First-principles data

Formula & Space group & Functional & Net magnetic moment [μB/atom] \\
\hline
YRhSi2 & Cmcm & DFT-r2SCAN & 0.0 \\
Pb3GeS4 & Pm-3m & DFT-r2SCAN & 0.0 \\
Cd$_7$In$_2$Te$_{10}$ & C2, no. 5 & r²SCAN+rVV10 & 0.0 \\
HgWO$_4$ (mercury(II) tungstate) & P2/c, no. 13 & r²SCAN+rVV10 & 0.0 \\
GeOF$_2$ & Cc, no. 9 & rev-vdW-DF2 & 0.0 \\
CeThC$_2$ & R$\bar{3}$m, no. 166 & DFT-r2SCAN & 0.0 \\
InSbTe2 & P4/mmm & DFT-r2SCAN & 0.0 \\
Ti$_7$C & R3m, no. 160 & DFT-r2SCAN & 0.0 \\